DFT results

r2SCAN-D4//rev-vdW-DF2 predicts that the sublimation 1/2 Hf2(NMe2)8(s) → HfC8H24N4(g) (molecular crystal, space group C2/c, 2 formula units per primitive cell) (remark: the same calculation in rev-vdW-DF2 missed its lab check on differences between like compounds) has an E_sub (no ZPE or thermal corrections) of 97.6 kJ mol⁻¹ and a solid-to-gas enthalpy change at 298 K of 90.8 kJ mol⁻¹.